First-principles data

Compound, Symmetry, Case, Method, Result
tetragonal Sc4GaS3, I4/mmm, -, DFT (r2SCAN), "minimum over directions of the phonon-limited resistivity ρ at 300 K (r2SCAN, with SOC correction if any) 23.12 uOhm cm"
B2 RhGa, Pm-3m, -, DFT (r2SCAN), "minimum over directions of the phonon-limited resistivity ρ at 300 K (r2SCAN, with SOC correction if any) 12.79 uOhm cm"
C16 CuAl2, -, -, DFT (r2SCAN), "minimum over directions of the phonon-limited resistivity ρ at 300 K (r2SCAN, with SOC correction if any) 5.42 uOhm cm"
rhombohedral Y4N3, R-3m, -, DFT (r2SCAN), "minimum over directions of the phonon-limited resistivity ρ at 300 K (r2SCAN, with SOC correction if any) 21.43 uOhm cm"
Sc3Se4, Cmmm, -, DFT (r2SCAN), "minimum over directions of the phonon-limited resistivity ρ at 300 K (r2SCAN, with SOC correction if any) 27.19 uOhm cm"
Sc5Se6, C2/m, -, DFT (r2SCAN), "minimum over directions of the phonon-limited resistivity ρ at 300 K (r2SCAN, with SOC correction if any) 31.79 uOhm cm; phonon-limited resistivity–density product at 300 K 180.6 μΩ cm g/cm³"
rhombohedral Pd3S4, R-3m, -, DFT (r2SCAN), "minimum over directions of the phonon-limited resistivity ρ at 300 K (r2SCAN, with SOC correction if any) 26.29 uOhm cm"
Rh7B3, P63mc, -, DFT (r2SCAN), "minimum over directions of the phonon-limited resistivity ρ at 300 K (r2SCAN, with SOC correction if any) 104.41 uOhm cm"
cubic Nb3As, Pm-3n, -, DFT (r2SCAN), "minimum over directions of the phonon-limited resistivity ρ at 300 K (r2SCAN, with SOC correction if any) 68.57 uOhm cm"
YPd2Ga, Pnma, -, DFT (r2SCAN), "minimum over directions of the phonon-limited resistivity ρ at 300 K (r2SCAN, with SOC correction if any) 30.37 uOhm cm"
epsilon-Ni3N, -, -, DFT (r2SCAN), "minimum over directions of the phonon-limited resistivity ρ at 300 K (r2SCAN, with SOC correction if any) 17.17 uOhm cm"
orthorhombic NbMo, Cmmm, -, DFT (r2SCAN), "minimum over directions of the phonon-limited resistivity ρ at 300 K (r2SCAN, with SOC correction if any) 5.07 uOhm cm"
tetragonal NbNi4P2, P4_2/mnm, -, DFT (r2SCAN), "minimum over directions of the phonon-limited resistivity ρ at 300 K (r2SCAN, with SOC correction if any) 51.14 uOhm cm"
monoclinic ScZr2N3, C2/m, spin-orbit: if heavy, DFT (r2SCAN), "minimum over directions of the phonon-limited resistivity ρ at 300 K (r2SCAN, with SOC correction if any) 15.85 uOhm cm; resistivity anisotropy ρ_max/ρ_min (r2SCAN, with any spin-orbit correction) 1.17; Ziman resistivity ρ_e-ph at T = 77 K (r²SCAN plus SOC correction, if any) 1.19 uOhm cm; temperature coefficient of the phonon-limited resistivity at 300 K 0.454 % per K; τ_Drude (300 K, r2SCAN, SOC-corrected where applicable) 7.0 fs; Drude plasma frequency from r2SCAN, SOC-corrected where applicable 6.41 eV"
tetragonal Pd4Se, P-42_1c, -, DFT (r2SCAN), "minimum over directions of the phonon-limited resistivity ρ at 300 K (r2SCAN, with SOC correction if any) 47.83 uOhm cm"
Sc2GaGe, Amm2, -, DFT (r2SCAN), "minimum over directions of the phonon-limited resistivity ρ at 300 K (r2SCAN, with SOC correction if any) 15.20 uOhm cm"
Ti5O, C2/c, -, DFT (r2SCAN), "minimum over directions of the phonon-limited resistivity ρ at 300 K (r2SCAN, with SOC correction if any) 69.77 uOhm cm"
hexagonal InZr4N3, P6_3/mmc, -, DFT (r2SCAN), "minimum over directions of the phonon-limited resistivity ρ at 300 K (r2SCAN, with SOC correction if any) 60.95 uOhm cm"
orthorhombic Ti3GeC, Cmcm, -, DFT (r2SCAN), "minimum over directions of the phonon-limited resistivity ρ at 300 K (r2SCAN, with SOC correction if any) 16.77 uOhm cm"
tetragonal TcAl, P4/nmm, -, DFT (r2SCAN), "minimum over directions of the phonon-limited resistivity ρ at 300 K (r2SCAN, with SOC correction if any) 20.43 uOhm cm"
cubic TmMg16Al12, I-43m, -, DFT (r2SCAN), "minimum over directions of the phonon-limited resistivity ρ at 300 K (r2SCAN, with SOC correction if any) 23.83 uOhm cm"
orthorhombic ZrTiC, Imma, spin-orbit: if heavy, DFT (r2SCAN), "minimum over directions of the phonon-limited resistivity ρ at 300 K (r2SCAN, with SOC correction if any) 35.33 uOhm cm; resistivity anisotropy ρ_max/ρ_min (r2SCAN, with any spin-orbit correction) 1.97; Ziman resistivity ρ_e-ph at T = 77 K (r²SCAN plus SOC correction, if any) 4.51 uOhm cm; temperature coefficient of the phonon-limited resistivity at 300 K 0.427 % per K; τ_Drude (300 K, r2SCAN, SOC-corrected where applicable) 27.1 fs; Drude plasma frequency from r2SCAN, SOC-corrected where applicable 1.97 eV"
cubic In3S4, Fd-3m, -, DFT (r2SCAN), "minimum over directions of the phonon-limited resistivity ρ at 300 K (r2SCAN, with SOC correction if any) 145.25 uOhm cm"
Sc2TiN3, P-3m1, spin-orbit: if heavy, DFT (r2SCAN), "minimum over directions of the phonon-limited resistivity ρ at 300 K (r2SCAN, with SOC correction if any) 18.60 uOhm cm; resistivity anisotropy ρ_max/ρ_min (r2SCAN, with any spin-orbit correction) 2.17; Ziman resistivity ρ_e-ph at T = 77 K (r²SCAN plus SOC correction, if any) 1.27 uOhm cm; (1/ρ)(dρ/dT) of the phonon-limited resistivity at 300 K in r2SCAN with any SOC correction 0.477 % per K; τ_Drude (300 K, r2SCAN, SOC-corrected where applicable) 11.2 fs; Drude plasma frequency from r2SCAN, SOC-corrected where applicable 4.39 eV"